Simulation summary

| formula | space group | theory | cell volume per atom [A^3/atom] |
|---|---|---|---|
| Cu3VTe3Se | R3m | r2SCAN | 24.8 |
| Bi6As10O23 | #1 | r2SCAN | 16.2 |
| Ca15GeSi16N32 | P1 | r²SCAN+rVV10 | 12.2 |
| Li6Nb7O14 | #176 | SCAN | 9.9 |
| Sr16PtSn7O32 | P2/m | r²SCANh | 14.6 |
| Zn7BeTeSe7 | #156 | r2SCAN | 22.8 |
| Ga2P2HF | #31 | r²SCAN+rVV10 | 17.7 |
| SrAg4PbBi2Cr16O56 | I4 | r2SCAN | 14.5 |
| Ba4Ni3Cr(P2O7)4 | #1 | r²SCAN+U | 13.7 |
| BaIr2P4 | #139 | r2SCAN | 19.0 |
| Cu2ReBr6 | #14 | r²SCAN+rVV10 | 24.7 |
| KAlP2 | #19 | HSE06 | 25.3 |
| Na2Li2ZnTeO6 | #70 | r2SCAN | 10.9 |
| BaCe2O4 | #63 | r2SCAN | 17.7 |
| Sc2Zr3N6 | C2/m | r2SCAN | 12.8 |
| AgAlGeS4 | #1 | HSE06 | 23.7 |